Computed values

YScSi [I4/mmm] by MACE-MPA-0 (machine-learned potential) → min. optical phonon freq. at Γ (imag. as negative) 106.1 cm^-1
zirconium niobium carbide ZrNb₃C₃ [R3m] by DFT-PBEsol → min. optical phonon freq. at Γ (imag. as negative) 78.28 cm^-1
Y-Pd-Ga compound Y₃PdGa₂ [P4/mmm] by DFT-HSE06 → min. optical phonon freq. at Γ (imag. as negative) 73.27 cm^-1
Pd-Sn compound PdSn₂ [Fm3̄m] by PET-OMAD-S (machine-learned potential) → min. optical phonon freq. at Γ (imag. as negative) 129.7 cm^-1
VLi₃Se₂Te₂ [Cmm2] by MACE-MPA-0 (machine-learned potential) → min. optical phonon freq. at Γ (imag. as negative) 43.60 cm^-1
L12 Pt₃V by HISS → min. optical phonon freq. at Γ (imag. as negative) 127.1 cm^-1
L12 TiIr3 [Pm-3m], at 20 GPa by DFT-r2SCAN → min. optical phonon freq. at Γ (imag. as negative) 147.9 cm^-1
Zr₂CO [R3̄m] by MACE-MPA-0 (machine-learned potential) → min. optical phonon freq. at Γ (imag. as negative) 137.6 cm^-1
lanthanum cobalt antimonide La₃CoSb [Pm3̄m] by optB88-vdW → min. optical phonon freq. at Γ (imag. as negative) 42.78 cm^-1
Ta-Zr-Mn compound TaZrMn₄ [F4̄3m], same cell size and shape as HfZrMn₄ by DFT-HSE06 (remark: doubtful) → min. optical phonon freq. at Γ (imag. as negative) 91.17 cm^-1
hafnium palladium germanide HfPdGe [P6̄m2] by PET-OMat-S (machine-learned potential) → min. optical phonon freq. at Γ (imag. as negative) 88.94 cm^-1
cadmium mercury zinc sulfide CdHgZn₂S₄ [I4̄], same cell size and shape as CdHgZn₂Se₄ by DFT-PBEsol → min. optical phonon freq. at Γ (imag. as negative) 44.87 cm^-1
CsAcTeSe [R3m] by DFT-r2SCAN → min. optical phonon freq. at Γ (imag. as negative) 45.88 cm^-1, mean clamped-ion dielectric constant 4.775, mean long-wavelength refractive index 2.185, refractive index difference ne − no -0.179
Sn₂GeSTe₂ [P3m1], P = 2 GPa by DFT-PBEsol → min. optical phonon freq. at Γ (imag. as negative) 52.09 cm^-1
yttrium rhodium nickel boride YRh₂NiB [P4/mmm] by DFT-HSE06 → min. optical phonon freq. at Γ (imag. as negative) 111.4 cm^-1
Hg₆S₅Se [C2/m] by DFT-PBEsol → min. optical phonon freq. at Γ (imag. as negative) -116.5 cm^-1
HInSe₂ [R3m] by DFT-PBEsol → min. optical phonon freq. at Γ (imag. as negative) 100.5 cm^-1
Zn₃Ca₂SSe₄ [R3m] by DFT-r2SCAN → min. optical phonon freq. at Γ (imag. as negative) -27.92 cm^-1, mean clamped-ion dielectric constant 5.163, mean long-wavelength refractive index 2.272
Sb2Al3P5 [I-4m2], at 3 GPa by PET-OMat-S (machine-learned potential) → min. optical phonon freq. at Γ (imag. as negative) -68.77 cm^-1
Cu2NiSiO4 [P2/m], -1.6% uniaxial strain along [001] by DFT-r2SCAN → min. optical phonon freq. at Γ (imag. as negative) 88.40 cm^-1
Mg2ZrGeN4 [Pmn21] by PET-OMat-S (machine-learned potential) → min. optical phonon freq. at Γ (imag. as negative) 122.2 cm^-1
cadmium mercury zinc telluride Cd₂Hg₂Zn₃Te₇ [R3m] by DFT-r2SCAN → min. optical phonon freq. at Γ (imag. as negative) 15.09 cm^-1
Sr3La2O5Te [P4/mmm] by DFT-PBEsol → min. optical phonon freq. at Γ (imag. as negative) -166.7 cm^-1, E_onset (α = 10 μm⁻¹) 3.290 eV, 589 nm reflectivity 19.87 %, index of refraction at 589 nm 2.588, extinction coefficient at 589 nm 0.214, index of refraction at 193 nm 1.903
Ti5VAl2C4 [P3m1] by SevenNet-l3i5 (machine-learned potential) → min. optical phonon freq. at Γ (imag. as negative) 53.88 cm^-1
Zr-V-Mn compound Zr₂V₃Mn [R3̄m] by DFT-r2SCAN → min. optical phonon freq. at Γ (imag. as negative) 159.0 cm^-1
Sr2CrO2Cl2 [I4/mmm], on the lattice of Sr2CoO2Cl2 by DFT-r2SCAN → min. optical phonon freq. at Γ (imag. as negative) 96.97 cm^-1
Ca-Rh-Li compound Ca₂Rh₃Li [R3̄m] by DFT-r2SCAN → min. optical phonon freq. at Γ (imag. as negative) 99.93 cm^-1
yttrium gallium aluminum nitride Y₂GaAlN₄ [I4̄] by DFT-PBEsol → min. optical phonon freq. at Γ (imag. as negative) 173.7 cm^-1
ScNbO4 [F-43m], on the lattice of AlNbO4 by DFT-HSE06 → min. optical phonon freq. at Γ (imag. as negative) -268.7 cm^-1
In₅NP₃As [Imm2], -2% [100] uniaxial strain by SevenNet-l3i5 (machine-learned potential) → min. optical phonon freq. at Γ (imag. as negative) 50.74 cm^-1
B₂AsN [P4̄m2], (001)-plane biaxial strain: +1.5% by DFT-PBEsol → min. optical phonon freq. at Γ (imag. as negative) 303.9 cm^-1
iridium rhodium silicide Ir₅RhSi₄ [C2/m] by DFT-PBEsol → min. optical phonon freq. at Γ (imag. as negative) 82.55 cm^-1